gaseous MoF(NH2)⁺, quartet, cation of: amidofluoromolybdenum
functional: PBE0-D3(BJ)//ωB97X-D3(BJ)
remark: the doublet is spin-contaminated, so the true gap may differ much
electronic energy of the doublet relative to the quartet: 0.63 eV

amorphous In-Ga-Zn oxide (In:Ga:Zn = 2:2:1), O atom (bonded to 3 In and 1 Ga; 3.14 Å from the defect) at interstitial H (charge -1; as H on metal; nearest metals In at 1.8 Å, In at 2.1 Å, Ga at 3.3 Å, Zn at 3.4 Å and In at 3.6 Å)
functional: LAK on r²SCAN geometries
remark: such values missed their lab check; a learned potential made the glass; usually not the lowest form at this charge
quadrupole coupling C_Q of ¹⁷O: 1.54 MHz

electron-impact dissociative attachment of GeH2(CO) gas forming GeH(CO) and H⁻
functional: B2GP-PLYP-D3(BJ)//ωB97X-D3(BJ)
remark: not checked against measurements
thermochemical threshold energy at 0 K: 2.16 eV

amorphous InGaZnO4 generated with a cooling rate of 3 K/ps, O atom (bonded to 1 In, 1 Ga and 1 Zn; 3.27 Å from the defect) (the lower in shift of 2 such) at an O vacancy (charge 0; the missing O was bonded to 1 In, 1 Ga and 2 Zn; nearest metals Zn at 1.4 Å, Zn at 1.7 Å, In at 2.3 Å, Ga at 2.7 Å and Ga at 3.1 Å)
functional: r²SCAN
remark: not checked against measurements; a learned potential made the glass; includes a lasting rearrangement of the glass; with the core hole its sign may differ
initial-state O 1s binding-energy shift (relative to its element's mean in the defect-free film): -0.60 eV
initial-state O 1s binding-energy shift (relative to the same atom without the defect): -0.08 eV

asymmetric 77° (-7 1 5)/(0 1 -2) boundary in a C54-type TiSi2 bicrystal, with a the shortest axis and c the longest
functional: RPBE
remark: not checked against measurements
grain boundary energy: 1.46 J/m²

porous OSG (SiCOH) network of composition Si27C18O45H54 with three Si atoms for every two methyl groups, reaction Si-CH3 + H2 → Si-H + CH4 of one molecule with one Si-CH3 bond, at one 1.83 Å bond picked for a low product, with the attacked Si bonded to 3 O and 1 C, and the leaving C to 3 H and 1 Si at angles of 110°, 110° and 111° to the bond
functional: r²SCAN+rVV10
remark: this method missed its lab check on reaction energies; the glass is a bond-switching model
free energy of reaction (each gas at 1 bar, with the by-product removed to the gas, 25 °C): -0.02 eV
free energy of reaction (each gas at 1 bar, with the by-product removed to the gas, 400 °C): -0.09 eV
free energy of reaction (each gas at 1 bar, with the by-product removed to the gas, 900 °C): -0.13 eV

SiH3Cl adsorbed at the (011) face of PtSi with Si termination (axis convention b < a < c)
functional: detailed balance with unit sticking on rev-vdW-DF2
remark: this method missed its lab check on binding energies
log10 of the desorption rate constant in s⁻¹ (200 °C): 12.1
log10 of the desorption rate constant in s⁻¹ (300 °C): 12.5
log10 of the desorption rate constant in s⁻¹ (400 °C): 12.7

Al0.67Sc0.33N (wurtzite), Lu content 4.17% of cation sites, stress-free, one quasi-random Al30Sc16Lu2N48 cell
functional: r²SCAN+rVV10
remark: not checked against measurements
lattice constant a: 3.291 Å
lattice constant c: 4.995 Å